According to PET-OMat-S (machine-learned potential), the (110) surface of CoH6LaSr (space group F-43m) (7.7 Å thick film) has a surface formation energy of 0.59 J m-2. At the HSEsol level, the (110) surface of Au3Nb2 (space group I4/mmm) (4.1 Å thick film) (remark: doubtful: it includes the strain energy of another functional's geometry) shows a surface formation energy of 1.90 J m-2. At the HSE12s level, the (110) surface of CoIr4 (space group I4/m) (4.2 Å thick film) (remark: doubtful: it includes the strain energy of another functional's geometry) shows a surface formation energy of 3.33 J m-2. At the r²SCAN+D3(BJ) level, the (100) surface of Al2ScSi (space group I-4m2) (3.9 Å thick film) shows a surface formation energy of 1.48 J m-2. At the r²SCAN+SOC level, the (110) surface of HfMnRhTi (space group P4mm) (4.4 Å thick film) (remark: doubtful) shows a surface formation energy of 1.93 J m-2. According to r²SCAN, the (010) surface of B4Ti3 (space group Immm) (4.8 Å thick film) has a surface formation energy of 3.80 J m-2. According to PBEsol, the (100) surface of As2HfTi2Zr (space group I4mm) (7.5 Å thick film) has a surface formation energy of 2.10 J m-2. At the r²SCAN level, the (11-20) surface of Ir3Zn (space group P-6m2) (6.8 Å film) (remark: doubtful: it includes the strain energy of another functional's geometry) shows a surface formation energy of 2.64 J m-2. At the LDA level, the (001) surface of AsScSe (space group Pnma) (4.5 Å thick film) (remark: doubtful: it includes the strain energy of another functional's geometry) shows a surface formation energy of 0.63 J m-2. According to HISS, the (010) surface of O4TiV (space group P21/m) (9.2 Å thick film) (remark: doubtful: it includes the strain energy of another functional's geometry) has a surface formation energy of 0.69 J m-2. According to r²SCAN, the (110) surface of CuPtSb (space group F-43m) (12.9 Å thick film) has a surface formation energy of 0.91 J m-2. According to SCAN+rVV10, the (010) surface of Pb3SSe2 (space group C2/c) (19.2 Å thick film) (remark: doubtful: it includes the strain energy of another functional's geometry) has a surface formation energy of 0.52 J m-2. According to AM05, the (11-20) surface of Rb2O (space group R-3m) (6.3 Å film) (remark: doubtful: the cells may differ in a second way, such as a distortion that only some of them made, so their differences needn't come from the stated change) has a surface formation energy of 0.25 J m-2. At the WC level, the (100) surface of CaNO2Ta (space group I4/mcm) (10.9 Å thick film) (remark: doubtful: it includes the strain energy of another functional's geometry) shows a surface formation energy of 1.31 J m-2. At the vdW-DF-cx level, the (110) surface of BaLa3 (space group P4/mmm) (5.2 Å film) (remark: doubtful: it includes the strain energy of another functional's geometry) shows a surface formation energy of 0.89 J m-2. At the PET-OMat-S (machine-learned potential) level, the (11-20) surface of CCr2Ga (space group R3m) (5.6 Å thick film) shows a surface formation energy of 2.32 J m-2.